First-principles data

Compound	Space group	System	Functional	Remark	Result
GaN(0001), with three Cl for every four top Ga atoms	-	one impact of a neutral 25 eV Xe atom, incident along the normal, on a line that passes 1.42 Å from Cl 1.8 Å above the top and 0.16 Å from Ga 0.1 Å below the top, slab at 0 K, depths below the host's highest atom, negative above it	r2SCAN molecular dynamics	one trajectory, not a mean	kinetic energy carried by the projectile 1.3 fs into the trajectory 25.04 eV; kinetic energy carried by the projectile 11.6 fs into the trajectory 24.98 eV; kinetic energy carried by the projectile 22.3 fs into the trajectory 24.45 eV; kinetic energy carried by the projectile 33.1 fs into the trajectory 22.12 eV; kinetic energy carried by the projectile 46.7 fs into the trajectory 16.09 eV; kinetic energy carried by the projectile 62.3 fs into the trajectory 11.87 eV
W(110) with O occupying threefold hollows at half-monolayer coverage, (2×1)	-	band of the antisymmetric W-O stretch of O bonded to Si and three W (the higher in wavenumber of 2 such; one mode per cell) at the reacting site after the step SiMe3(NMe2) → SiMe3* + NMe2*, cell area 1.1 nm²	PBEsol	such values missed their lab check in r2SCAN+rVV10; the product may have lower forms	harmonic wavenumber 434 1/cm
Co	P6_3/mmc	decohesion at a (0001) layer of gold atoms substituting for cobalt, Γ_Au = 4.78 nm⁻² (1 per 4 primitive 2D cells), cell charge q = 0, cleaved between atomic planes spaced by 1.98 Å	PBEsol	this method missed its lab check	change in relaxed work of separation per Au atom (bulk-to-surface segregation energy, negative if embrittling) -1.28 eV; relative shift of the relaxed separation work from the pure-crystal value -19.4 %
P-doped silica glass (PSG, atomic P/Si = 1/8, Si32P4O74 supercell)	-	reaction P-O + CH3OH → P-OCH3 + H-O of one molecule with one P-O bond, one reaction site chosen for a low transition state: 1.58 Å bond, attacked P 4-fold coordinated by O, leaving O linked to 1 P and 1 Si at 137° from the bond	rev-vdW-DF2 on r2SCAN+rVV10 geometries	the same calculation in r2SCAN+rVV10 missed its lab check on reaction energies; the glass is a bond-switching model	ΔE_rxn (vs. free molecule + empty glass, negative = favourable) -0.17 eV
gaseous TiI4	-	name: titanium tetraiodide	binary-encounter-Bethe (BEB) theory on G0W0 levels//ωB97X-D3(BJ)	not checked against measurements	maximum total electron ionization cross section σ_max 25.6 Å²; electron energy at the peak of the ionisation cross section 55 eV
reactant adduct in the vapor-phase ligand-exchange step TaH(CH3)2Cl2 + AlH3 → TaH2(CH3)Cl2 + AlH2(CH3)	-	spin multiplicity 1	ωB97X-D3(BJ)	-	Ta–C separation for the bond that undergoes scission in the reaction 2.16 Å; Mayer bond order of the reaction's scissile Ta–C bond 1.11; Al–H separation for the bond that undergoes scission in the reaction 1.69 Å; Mayer bond order of the reaction's scissile Al–H bond 0.45; Ta–H distance (bond formed in the reaction) 1.94 Å; Ta-H MBO (bond formed on reaction) 0.47
the aqueous cleavage of the Ge-H bond of GeH3-H by OH⁻ with N(CH3)4⁺	-	3 further explicit waters, etchant at 1 mol/L, its parts already together, associative path	ωB97M-V/SMD//B3LYP-D4	this method missed its lab check	ΔGRC relative to isolated reactants (T = 25 °C) 19.4 kJ mol⁻¹; Gibbs free energy at 25 °C of adduct intermediate Int1 referenced to the infinitely separated reactants 96.9 kJ mol⁻¹; relative free energy of the bond-cleaved second intermediate bearing a new group on its center (25 °C, sum of isolated reactants set to zero) 97.9 kJ mol⁻¹; Gibbs energy ΔG of the post-reactive complex relative to the reactants at infinite separation (25 °C) 12.8 kJ mol⁻¹
non-crystalline In-Ga oxide of metal composition In:Ga = 2:1	-	O atom (bonded to 4 In at 2.13 to 2.32 Å) (the lower in coupling of 2 such), defect-free, melt-quenched sample 3	r2SCAN with semicore states	such values missed their lab check; a learned potential made the glass	¹⁷O quadrupolar coupling constant C_Q 2.12 MHz
Si3H8 on Si-terminated tetragonal WSi2(112) with 6.4 preadsorbed Br atoms per nm²	-	surface cell area 1.24 nm²	RPBE//rev-vdW-DF2	the same calculation in rev-vdW-DF2 missed its lab check on clean surfaces; the surface itself rearranges; the layer has a lower arrangement that the search missed	adsorption energy (negative values indicate binding) 0.32 eV; shift in adsorption energy vs. the clean surface (positive if weaker) 0.04 eV
amorphous Al2O3 surface with OH at an areal density of 7.2 nm⁻²	-	surface Al atom (bonded to 4 O, and to N of the adsorbate; 1.8 Å below the adsorbate-free surface's top heavy atom) beside intact adsorbed Hf(NEtMe)4, at a coverage of 0.45/nm²	PBEsol ΔSCF on r2SCAN+rVV10 geometries	its lab check passed, but had no case like this; one small patch, and a learned potential made the glass; the surface is metastable, as it has a lower form; its calibration, in a metal, may not carry over; at best metastable, as a reacted form is lower	BE(Al 2p3/2) relative to E_vac of the surface prior to adsorption (single-line experimental calibration) 79.12 eV
In substituted at the Ti position in non-crystalline Ti38B25N37	-	arithmetic mean over sites	r2SCAN	not checked against measurements; a learned potential made the glass	E_f of the substitutional defect relative to bulk In and bulk Ti 4.38 eV
interstitial hydrogen in amorphous indium zinc oxide (In:Zn = 1:2)	-	sample #2, 156 atoms	HSE06 (relaxed in HSE06) + transition-state theory with r2SCAN prefactors	a learned potential made the glass; the activation energy is too high, to judge by measurements; corrected for the glass's own relaxation	log₁₀(D₀ / cm² s⁻¹) for charge state +1, 100–400 °C -1.2
lone Cu adatom on stepped Zn(0001) at the B step (triangular microfacet)	-	-	r2SCAN+rVV10	this method missed its lab check on barriers	upper-terrace diffusion barrier (hopping) 0.036 eV; ledge diffusion barrier, hopping at the foot of the step 0.352 eV; step-descent barrier by hopping, from the upper step edge 0.044 eV; EES (hopping), descent saddle relative to terrace saddle 0.008 eV; Ea for step descent by exchange (initial state at the upper step edge) 0.026 eV; step-edge (Ehrlich–Schwoebel) barrier for interlayer exchange, descent saddle minus terrace saddle -0.010 eV
V_Ga near the interface of pseudomorphic Al0.25Ga0.75N on GaN(0001)	-	distance 4.2 Å into the Al0.25Ga0.75N from interface 1, Ga-face GaN(0001) against Al0.25Ga0.75N, site coordinated by 4 N	HSE06	one site in one model; this method missed its lab check	vertical trap level above EV of GaN, charge state -1 → -2 2.39 eV; reorganization energy in the final charge state, q = -1 → -2 0.62 eV; vertical trap level above EV of GaN, charge state -2 → -1 1.23 eV; reorganization energy in the final charge state, q = -2 → -1 0.54 eV; mass-weighted structural difference between the equilibrium geometries in charge states -1 and -2 1.6 amu^½ Å
Si2H6* dissociation into SiH3SiH2* and H* on the Si-terminated (112) surface of tetragonal MoSi2 with 7.3 preadsorbed O atoms per nm²	-	surface cell area 1.24 nm²	harmonic transition-state theory on RPBE//rev-vdW-DF2	the surface itself rearranges; the layer rearranges into a lower form than its reference; counts from the reactant's rearranged layer; may include a further rebuilding of the surface; a lower path may have been missed	base-10 logarithm of the per-site reverse rate constant in s⁻¹ at 300 °C and unit coverages 6.4
pristine rutile TiO2(110)	-	Cl atom (in ClMoO2; bonded to Mo) of reacted MoO2Cl2 (split into ClMoO2 (on O and Ti) and Cl (on Ti)), at a coverage of 0.87/nm²	HSE06 ΔSCF on r2SCAN+rVV10 geometries	not checked against measurements; other products may be lower	Cl 2p3/2 core-level shift (CLS) from the line of Cl bound to Mo in gas-phase MoO2Cl2 -1.01 eV
amorphous phase of In-Ga-Zn-O with 1:4:1 cation stoichiometry	-	O atom (bonded to 2 Ga and 1 Zn; 3.24 Å from the defect) at an O vacancy holding one H (charge -1; as H on metal; the missing O was bonded to 3 Ga; nearest metals Ga at 1.6 Å, Ga at 1.7 Å, Ga at 2.1 Å, Ga at 3.4 Å and Ga at 3.5 Å)	HSE06 on r2SCAN geometries	such values missed their lab check; a learned potential made the glass; metals trap two of the electrons, and in HSE06 such forms are almost never as stable as charge +1; the sign means little, as η is near 1	¹⁷O quadrupolar coupling constant C_Q 5.47 MHz
bare Mo(110)	-	band of the antisymmetric deformation of CH3 bonded to N (2 modes per cell) at the reacting site after the step NMe2* → NMe* + CH3* (earlier: NMe2 is adsorbed alone), 1.1 nm² cell	PBEsol	such values missed their lab check in r2SCAN+rVV10; the product may have lower forms	mean harmonic wavenumber weighted by IR intensity 1397 1/cm
non-crystalline Ga-Zn oxide of metal composition Ga:Zn = 1:1	-	Zn atom (bonded to 4 O at 1.91 to 1.99 Å), defect-free, melt-quenched sample 7	r2SCAN with semicore states	such values missed their lab check; a learned potential made the glass	⁶⁷Zn quadrupolar coupling constant C_Q 19.4 MHz
reaction Al(CH3CH(CH2)CH3)(EtCp)* → Al(EtCp)* + CH3CH(CH2)CH3* on Al/Ru-terminated RuAl(110)	-	-	rev-vdW-DF2	this method puts whole depositions too far uphill; an adsorbate's ring lies on the surface, and has nearly left its metal	ΔE_rxn (species adsorbed separately) 0.01 eV
Al0.67Sc0.33N (wurtzite), Y content 16.7% of cation sites	-	(0001) epitaxial film, biaxial strain of +2%, alloy modelled by one Al24Sc16Y8N48 SQS, spatially uniform P reversal passing through hexagonal BN-like layers	PBEsol	not checked against measurements	activation barrier for ferroelectric switching 61.7 meV per formula unit; ΔE(reversed − initial), same dopant site occupancy 1.0 meV per formula unit
AlP (space group F-43m) doped with Si to 1.5×10²¹ cm⁻³ (6.25% substitution of P)	-	neutral dopants in a periodic supercell, undoped r2SCAN lattice parameters, without SOC	HSE06 on r2SCAN geometries	not checked against measurements; its carriers are neither clearly free nor bound; the valence band edge is ill-defined	calculated average in-gap impurity band energy relative to the VBM 0.09 eV; calculated E_bottom(in-gap impurity band) − EV -0.16 eV; calculated in-gap impurity band maximum above the valence band edge 0.43 eV; filling factor of the impurity band within the energy gap 83 %; proportion of the impurity-induced gap states residing on silicon 23 %; contribution of the atoms neighboring Si to the in-gap impurity band 18 %
a free-standing (-111) film of 6 cation layers cut from monoclinic (P21/c) Hf0.5Zr0.5O2	-	Hf and Zr in alternate planes, with 2 H2O taken up on each face per 44 Å² cell	r2SCAN+rVV10	not checked against measurements; sensitive to the arrangement of H	mean length of the bonds from μ_2-OH to cations on the higher-vacuum-level face 2.20 Å; average Bader charge q(OH) at sites with 2 nearest-neighbour cations on the face of higher vacuum level -0.69 e; average bond length of 1-fold cation-coordinated H2O at the termination with the higher vacuum level 2.31 Å; mean Bader charge on H2O coordinated to 1 cation on the higher-vacuum-level side 0.01 e
GaF3(s)	R-3c	etch reaction GaF3(s) + H2O(g) → GaF2(OH)(g) + HF(g)	r2SCAN+rVV10	-	ΔE_rxn per atom removed (overall reaction) 3.10 eV